saddle point of the gas-phase Sn(CH3)4 + CH3C(O)OH → Sn(CH3C(O)O)(CH3)3 + CH4 protolysis step, via the spin-singlet route / ωB97X-D3(BJ) / Sn-C distance (breaking bond): 2.39 Å / Sn-C Mayer bond order (breaking bond): 0.57 / H-O distance (breaking bond): 1.32 Å / H-O Mayer bond order (breaking bond): 0.38 / Sn-O distance (forming bond): 2.43 Å / Sn-O Mayer bond order (forming bond): 0.34
adsorbed Ni(CH2CHCH2)2 on NiAl(110) (mixed Al/Ni termination, Al precoverage 12.8 nm⁻²), 0.94 nm² surface supercell / RPBE//rev-vdW-DF2 (remark: the same calculation in rev-vdW-DF2 missed its lab check on clean surfaces; the surface itself rearranges) / adsorption energy (negative if bound): -0.84 eV
acetic acid adsorbed on hydroxylated monoclinic ZrO2(001), with 7.5 bridging OH per nm², coverage 0.93 per nm², reacted: split into C2H3O2 (on Zr) and H (on O), 1 O-H bond opened / r2SCAN+rVV10 (remark: not checked against measurements; other products may be lower) / reactive adsorption energy from the gas (negative if exothermic): -1.61 eV
a single Cr adatom on monolayer h-BN / r2SCAN+rVV10 / distance to the nearest N atom (at the easiest hop's saddle): 2.99 Å / height above the clean surface's outermost atom (at the easiest hop's saddle): 2.70 Å / Bader charge (at the easiest hop's saddle): 0.10 e / magnitude of its Hirshfeld spin moment (at the easiest hop's saddle): 5.67 μB
N vacancy with added 2 H near the interface of pseudomorphic Al0.25Ga0.75N on GaN(0001), 1.6 Å deep in GaN, interface 1, Ga-face (0001) GaN/Al0.25Ga0.75N / TASK (remark: one site in one model; one charge is only metastable; its depth differs with its charge; the same calculation in HSE06 missed its lab check) / transition level above valence band of GaN (+2/+1): -0.85 eV
amorphous TiSi2O6, reaction Si-O + H2O → Si-OH + H-O of one molecule with one Si-O bond, at one 1.61 Å bond picked as typical, with the attacked Si bonded to 4 O, and the leaving O to 1 Si and 1 Ti at an angle of 139° to the bond, with the molecule beside it, before it reacts / r2SCAN+rVV10 (remark: a learned potential made the glass; other bonds change too) / Bader charge of the attacked Si: 3.27 e / Bader charge of the leaving O: -1.39 e / Bader charge of the molecule's O: -1.24 e / Bader charge of the transferred H: 0.63 e
In at the Σ13 (31-40)[0001] symmetric tilt grain boundary in hcp Ru, one solute atom per 0.83 nm² / r2SCAN (remark: not checked against measurements; the host has moments that may be an artifact) / free-surface segregation energy from a substitutional site in bulk Ru (negative if bound) (solute left where the cleavage finds it): -2.60 eV
cubic yttrium oxide, complex formed by substitutional Zr on the Y site and an O self-interstitial (Zr(Y)–O(i)), charge 0, spin 1/2, on the Y site with 6 O at a mean 2.28 Å, about C1 symmetry, nucleus: Zr with 7 O at 2.12 to 2.25 Å, part of the defect, 2.12 Å from the atom with the most spin / DD-PBE0 on HSE06 geometries (remark: this charge is never the stable one; the isotropic part lacks core polarization) / axial ⁹¹Zr hyperfine coupling b (A∥ = a + 2b): 0.69 MHz
Si (001) (2×1 phase, H-capped elsewhere), band of the Si-Si stretch of SiH3 bonded to Si (mixed with the motion of the slab's own bonds; one mode per cell) at the reacting site after the step Si2H6(g) → SiH3* + SiH3* (at the two atoms of one dimer (bare Si and bare C)), 2.4 nm² supercell / PBEsol (remark: not checked against measurements; the product may have lower forms; less sure, as it couples to atoms that were held) / infrared intensity (per cell, field normal to the surface): 0.6 km/mol
PbF2(111) in the β phase, reaction Pb(acac)* + F* + Hacac(g) → Pb(acac)2* + HF(g) at a top Pb atom (originally bonded to 7 F), surface unit cell of 1.35 nm² / HSE06-D3(BJ)//r2SCAN+rVV10 (remark: not checked against measurements; a state may be metastable; may include a rearrangement of the surface) / reaction energy of the ligand's uptake: -0.03 eV
clean W(110), band of the C-C stretch of CH3 bonded to C (mixed with the wag of CH2 bonded to C and Ru; rock of CH2 bonded to C and Ru; the higher in wavenumber of 2 such; one mode per cell) at the reacting site after the step Ru(dmbd)(CO)3 → Ru(dmbd)(CO)2* + CO* (dmbd = 2,3-dimethylbutadiene), 1.1 nm² supercell / r2SCAN+rVV10 (remark: the product may have lower forms) / mean length of the stretching bonds: 1.498 Å / Cartesian force constant between the bond's two atoms (along the bond): 20.3 eV/Å² / share of the named motion in the band: 30 %
third transition state in the aqueous cleavage of the W-N bond of WO2(OH)-NHWO2OH (a cluster model of the oxidised surface of a nitride of W) by HO2⁻ (keeping its O-O bond), 3 further explicit waters, etchant at 1 mol/L, a path on which the metal first binds the new group; at this point: H transfer / B3LYP-D4/C-PCM / W-N distance (bond to the leaving group): 2.235 Å / magnitude of the imaginary frequency: 195 cm-1
atomic Cl adsorbed on Ru/Si-terminated CsCl-type RuSi(110) precovered with 8.2 Cl per nm², 0.97 nm² cell / optB88-vdW//rev-vdW-DF2 (remark: the same calculation in rev-vdW-DF2 missed its lab check on clean surfaces; the surface itself rearranges; the layer rearranges into a higher form than its reference, and a lower one may exist; the layer has a lower arrangement that the search missed; the search may have missed a lower arrangement of the layer) / adsorption energy (negative if bound): -2.28 eV / change in adsorption energy from the clean surface (positive if weaker): 0.70 eV
Cu (copper) in Fm-3m, solute element Bi at the (111)-oriented free surface, vicinal (332) face without reconstruction, 11.7 Å terraces separated by close-packed B ledges (triangular microfacets), one Bi solute per 7.6 Å of ledge, incorporated in place of an edge Cu atom / PBEsol / height above the unrelaxed step edge: 0.40 Å / offset from the unrelaxed step edge towards the lower terrace: 0.21 Å / shortest Bi-Cu distance: 2.65 Å
an O vacancy with added F near the interface of amorphous Al2O3 on amorphous SiO2, 2.1 Å into the amorphous Al2O3 from interface 1 / TASK (remark: one site in one model; a metastable level in HSE06; the same calculation in HSE06 missed its lab check) / transition level above valence band of amorphous Al2O3 (+1/0): 4.71 eV
MoS2 in P63/mmc, 2H polytype, in tension along [0001], other stresses relaxed / rev-vdW-DF2 / true tensile stress (at 12.5% tensile strain): 1.86 GPa / true tensile stress (at 15% tensile strain): 1.76 GPa